Simulation summary

Q: What does HSE06 give for Nb5Pd (space group No. 65) ((010) in-plane biaxial strain of -2%)?
A: The lowest zone-centre optic mode frequency (negative when imaginary) is 109.0 cm⁻¹.

Q: What does PBEsol give for Ba2GaSbO6 (space group No. 225)?
A: The lowest zone-centre optic mode frequency (negative when imaginary) is 115.7 cm⁻¹.

Q: What does r2SCAN give for SnSTe (space group No. 24)?
A: The lowest zone-centre optic mode frequency (negative when imaginary) is 18.01 cm⁻¹.

Q: What does PBEsol give for TiCu3In4 (space group No. 123)?
A: The lowest zone-centre optic mode frequency (negative when imaginary) is 52.38 cm⁻¹.